Calculated properties

When BiMgO3 (P21/c) is calculated with r2SCAN, the cell volume per atom is 12.8 A^3/atom.
When BaIn2 (Imma) is calculated with r²SCAN+rVV10, the total magnetic moment per atom is 0.00 μ_B/atom.
When the Ne_i defect in α-MgPd3 is calculated with r2SCAN, the effective volume of one added neon atom is 18.7 Å3 and the difference in total cell magnetic moment (with minus without one interstitial Ne atom) is 0.00 μ_B.
When Ag24CrO32Sb7 (P1) is calculated with r2SCAN, the D_calc is 7.54 g cm⁻³, the formation energy with respect to competing phases is 26 meV/atom and the cohesive energy per atom is 3.61 eV/atom.
We ran r2SCAN on Ti8In8ON3 (R-3m) and found that its ΔH_f is -0.99 eV/atom.
We ran r2SCAN on the dilute limit of Cu doping in eta-Hf3N2 (R-3m) and found that its enthalpy of dissolution per Cu atom is 2.19 eV, its E_sol(Cu) at the solubility limit is 2.67 eV, its lattice volume change per dissolved copper atom is 11.3 Å3 and its excess of the dissolution enthalpy at saturation over its element-referenced value is 0.48 eV.
We ran HSE06+D3 on r-BS (R-3m) and found that its ΔH_f is -0.51 eV/atom.
We ran RPBE on the (102) surface of CuMg2InSe4 (I-42m) and found that its ΔE_H (RPBE) is 0.56 eV.
When Cu2CdGeTe2S2 (C2) is calculated with derived from HSE06, and from the study of doping limits (r²SCAN+rVV10, against HSE06's band edges), the energy difference between the n-type and p-type doping limits is 0.64 eV.
When TiGe4O10 (P-1) is calculated with r2SCAN, the D_calc is 5.79 g cm⁻³, the formation energy with respect to competing phases is 22 meV/atom and the cohesive energy per atom is 5.34 eV/atom.
We ran r²SCAN+U on spiroffite-type Co2O8Te3 and found that its total magnetic moment per atom is 0.00 μ_B/atom.
We ran r2SCAN on Ti2Ni3Cu3 (R32) and found that its bulk modulus B_0 is 179 GPa.
When ilmenite-type CuO3V (R-3) is calculated with an optimally tuned hybrid (PBE-based), the tuned fraction of short-range exact exchange is 17.2 % and the quadratic spread of the Wannier function used to tune the functional is 3.32 Å².
When Cd3ClF5 (R-3m) is calculated with HSE06, the theoretical direct gap E_g^dir is 3.87 eV.
We ran r²SCAN+rVV10 on NiTe (R-3m) and found that its bulk modulus B_0 is 47 GPa. In the lab, NiTe (P63/mmc) shows a bulk modulus of 103 GPa.
When AgInS4Zn2 (I-42m) is calculated with the study of doping limits (r²SCAN+rVV10, against HSE06's band edges), the n-type pinning energy below the CBM is 0.649 eV and the E_pin(p-type) − E_VBM is 0.67 eV.